Computed values

| compound | case | method | remark | result |
|---|---|---|---|---|
| the gas-phase reaction Al(tBu)3 + H2O → Al(tBu)2(OH) + isobutane | - | PBE0-D3(BJ) | - | magnitude of the transition state's imaginary frequency 1138 cm-1; O-H distance in the transition state (breaking bond) 1.170 Å; Al-C distance in the transition state (breaking bond) 2.204 Å; C-H distance in the transition state (forming bond) 1.512 Å; Al-O distance in the transition state (forming bond) 1.906 Å |
| gas-phase reaction BiH2(SMe) → BiH + MeSH | - | PBE0-D3(BJ) | - | magnitude of the transition state's imaginary frequency 881 cm-1; Bi-H distance in the transition state (breaking bond) 1.947 Å; Bi-S distance in the transition state (breaking bond) 2.682 Å; S-H distance in the transition state (forming bond) 1.658 Å |
| gas-phase reaction AlH3(NMe3) + H2O → AlH2(OH)(NMe3) + H2 | - | PBE0-D3(BJ) | - | magnitude of the transition state's imaginary frequency 1090 cm-1; O-H distance in the transition state (breaking bond) 1.247 Å; Al-H distance in the transition state (breaking bond) 1.882 Å; H-H distance in the transition state (forming bond) 1.011 Å; Al-O distance in the transition state (forming bond) 1.913 Å |
| gas-phase reaction InCl2(O2CH) → InHCl2 + CO2 | - | PBE0-D3(BJ) | - | magnitude of the transition state's imaginary frequency 563 cm-1; C-H distance in the transition state (breaking bond) 1.479 Å; In-O distance in the transition state (breaking bond) 2.235 Å; In-H distance in the transition state (forming bond) 1.883 Å |
| gas-phase reaction AlH2(NEtMe) → AlH2(NHMe) + C2H4 | - | PBE0-D3(BJ) | - | magnitude of the transition state's imaginary frequency 380 cm-1; C-H distance in the transition state (breaking bond) 1.906 Å; N-C distance in the transition state (breaking bond) 1.575 Å; N-H distance in the transition state (forming bond) 1.089 Å |
| gas-phase reaction CrCp2 + NH3 → CrCp(NH2) + CpH | - | PBE0-D3(BJ) | a ground state's spin is unsure | magnitude of the transition state's imaginary frequency 1108 cm-1; N-H distance in the transition state (breaking bond) 1.463 Å; Cr-C distance in the transition state (breaking bond) 2.910 Å; C-H distance in the transition state (forming bond) 1.269 Å; Cr-N distance in the transition state (forming bond) 1.989 Å |
| gas-phase reaction In(OtBu)3 + H2S → In(OtBu)2(SH) + tBuOH | - | PBE0-D3(BJ) | - | magnitude of the transition state's imaginary frequency 168 cm-1; S-H distance in the transition state (breaking bond) 1.433 Å; In-O distance in the transition state (breaking bond) 2.064 Å; O-H distance in the transition state (forming bond) 1.605 Å; In-S distance in the transition state (forming bond) 2.697 Å |
| gas-phase reaction PH2(NMe2) → PH + HNMe2 | - | PBE0-D3(BJ) | - | magnitude of the transition state's imaginary frequency 1524 cm-1; P-H distance in the transition state (breaking bond) 1.576 Å; P-N distance in the transition state (breaking bond) 1.893 Å; N-H distance in the transition state (forming bond) 1.316 Å |
| gas-phase reaction SnEt2 → SnHEt + C2H4 | - | PBE0-D3(BJ) | - | magnitude of the transition state's imaginary frequency 721 cm-1; C-H distance in the transition state (breaking bond) 1.785 Å; Sn-C distance in the transition state (breaking bond) 2.384 Å; Sn-H distance in the transition state (forming bond) 1.834 Å |
| gas-phase reaction HfCl3(OiPr) → HfHCl3 + Me2CO | - | ωB97M-V | - | magnitude of the transition state's imaginary frequency 109 cm-1; C-H distance in the transition state (breaking bond) 2.117 Å; Hf-O distance in the transition state (breaking bond) 2.170 Å; Hf-H distance in the transition state (forming bond) 1.861 Å |
| the gas-phase reaction AlH2(iBu) → AlH3 + Me2C=CH2 | - | PBE0-D3(BJ) | - | magnitude of the transition state's imaginary frequency 676 cm-1; C-H distance in the transition state (breaking bond) 1.746 Å; Al-C distance in the transition state (breaking bond) 2.104 Å; Al-H distance in the transition state (forming bond) 1.658 Å |
| the gas-phase reaction Ti(OiPr)4 + HF → TiF(OiPr)3 + iPrOH | - | PBE0-D3(BJ) | - | magnitude of the transition state's imaginary frequency 381 cm-1; F-H distance in the transition state (breaking bond) 1.118 Å; Ti-O distance in the transition state (breaking bond) 1.978 Å; O-H distance in the transition state (forming bond) 1.216 Å; Ti-F distance in the transition state (forming bond) 2.229 Å |
| gas-phase reaction AlHI2 → AlI + HI | - | PBE0-D3(BJ) | - | magnitude of the transition state's imaginary frequency 712 cm-1; Al-H distance in the transition state (breaking bond) 1.686 Å; Al-I distance in the transition state (breaking bond) 2.955 Å; I-H distance in the transition state (forming bond) 2.01 Å |
| gas-phase reaction SbEt3 + NH3 → SbEt2(NH2) + C2H6 | - | PBE0-D3(BJ) | - | magnitude of the transition state's imaginary frequency 827 cm-1; N-H distance in the transition state (breaking bond) 1.135 Å; Sb-C distance in the transition state (breaking bond) 2.741 Å; C-H distance in the transition state (forming bond) 1.642 Å; Sb-N distance in the transition state (forming bond) 2.217 Å |
| the gas-phase reaction Ir(hfac)(chd) + H2 → IrH(chd) + Hhfac | chd: 1,3-cyclohexadiene, hfac: hexafluoroacetylacetonato | PBE0-D3(BJ) | - | magnitude of the transition state's imaginary frequency 971 cm-1; H-H distance in the transition state (breaking bond) 1.055 Å; Ir-O distance in the transition state (breaking bond) 3.039 Å; O-H distance in the transition state (forming bond) 1.277 Å; Ir-H distance in the transition state (forming bond) 1.667 Å |
| the gas-phase reaction TaCl4(OiPr) → TaCl4(OH) + propene | - | PBE0-D3(BJ) | - | magnitude of the transition state's imaginary frequency 371 cm-1; C-H distance in the transition state (breaking bond) 1.154 Å; O-C distance in the transition state (breaking bond) 2.628 Å; O-H distance in the transition state (forming bond) 1.838 Å |
| gas-phase reaction SbH2(SH) → SbH + H2S | - | PBE0-D3(BJ) | - | magnitude of the transition state's imaginary frequency 334 cm-1; Sb-H distance in the transition state (breaking bond) 2.139 Å; Sb-S distance in the transition state (breaking bond) 2.671 Å; S-H distance in the transition state (forming bond) 1.445 Å |
| gas-phase reaction Ta(OEt)5 + H2 → TaH(OEt)4 + EtOH | - | PBE0-D3(BJ) | - | magnitude of the transition state's imaginary frequency 1088 cm-1; H-H distance in the transition state (breaking bond) 1.021 Å; Ta-O distance in the transition state (breaking bond) 2.180 Å; O-H distance in the transition state (forming bond) 1.239 Å; Ta-H distance in the transition state (forming bond) 2.032 Å |
| gas-phase reaction SiH4 + HF → SiH3F + H2 | - | PBE0-D3(BJ) | - | magnitude of the transition state's imaginary frequency 1140 cm-1; F-H distance in the transition state (breaking bond) 1.215 Å; Si-H distance in the transition state (breaking bond) 1.698 Å; H-H distance in the transition state (forming bond) 0.967 Å; Si-F distance in the transition state (forming bond) 1.941 Å |
| gas-phase reaction HCHO → CO + H2 | - | PBE0-D3(BJ) | - | magnitude of the transition state's imaginary frequency 1905 cm-1; shortest C-H distance in the transition state (breaking bond) 1.100 Å; longest C-H distance in the transition state (breaking bond) 1.650 Å; H-H distance in the transition state (forming bond) 1.277 Å |
| the gas-phase reaction Ta(nBu)Cl4 → TaHCl4 + C4H8 | C4H8: 1-butene | PBE0-D3(BJ) | - | magnitude of the transition state's imaginary frequency 86 cm-1; C-H distance in the transition state (breaking bond) 1.902 Å; Ta-C distance in the transition state (breaking bond) 2.502 Å; Ta-H distance in the transition state (forming bond) 1.763 Å |
| gas-phase reaction WOCl4 + SiH4 → W(O)HCl3 + SiH3Cl | - | PBE0-D3(BJ) | - | magnitude of the transition state's imaginary frequency 202 cm-1; Si-H distance in the transition state (breaking bond) 1.666 Å; W-Cl distance in the transition state (breaking bond) 2.583 Å; W-H distance in the transition state (forming bond) 1.817 Å; Cl-Si distance in the transition state (forming bond) 2.464 Å |
| gas-phase reaction W(NEt2)6 → WH(NEt2)5 + EtN=CHMe | - | PBE0-D3(BJ) | - | magnitude of the transition state's imaginary frequency 107 cm-1; C-H distance in the transition state (breaking bond) 1.242 Å; W-N distance in the transition state (breaking bond) 2.997 Å; W-H distance in the transition state (forming bond) 1.931 Å |
| gas-phase reaction Ge(NMe2)4 + H2O → Ge(NMe2)3(OH) + HNMe2 | - | PBE0-D3(BJ) | - | magnitude of the transition state's imaginary frequency 427 cm-1; O-H distance in the transition state (breaking bond) 1.335 Å; Ge-N distance in the transition state (breaking bond) 2.013 Å; N-H distance in the transition state (forming bond) 1.150 Å; Ge-O distance in the transition state (forming bond) 2.296 Å |